Calculated properties

According to r2SCAN, Mg2Zr7Pt [P4/mmm] has a ρ_calc of 6.59 g/cm^3, a formation energy with respect to competing phases of 73 meV per atom, an E_coh per atom of 5.08 eV atom⁻¹ and a DOS at E_F of 1.01 per eV per atom.